Calculated properties

Formula  Space group  Theory  Electron effective mass [m_e]
AgYSe2  P-3m1, #164  HISS  0.65
Cd2Ba2Se3SO16  P1, #1  DFT-PBEsol  0.51